DFT results

According to r2SCAN meta-GGA, B substituting for Si at the coincidence interface of Si-terminated NiSi2(111) with N-terminated TiN(111) (most stable site, one solute atom per 0.88 nm², matched at 7:12 surface cells, rotated by 10.9°, TiN strained by -2.8% and -2.8%) (remark: an idealized interface, with no sites tried inside the TiN) has a d_min(B-N) at the B solute of 1.33 Å, a d_min(B-Ni) at the B solute of 1.81 Å, a Bader partial charge of the B impurity atom of 1.07 e and a site volume of the B solute from Voronoi tessellation of 13.3 Å^3.